{"formula": "hafnium on the silicon site near the interface of o-Hf0.5Zr0.5O2(100) on a-SiO2", "case": "interface 2, depth 1.2 Å into a-SiO2, 4 oxygen neighbors", "xc": "DFT-r2SCAN", "remark": "one site in one model; its rebonding leaves an atom further out short of a bond; involves a charge at which the stack's own anions bond to each other; the same calculation in HSE06 missed its lab check", "Fermi energy, from the orthorhombic Hf0.5Zr0.5O2 VBM, at which charge states +2 and 0 are equally stable [eV]": 0.34}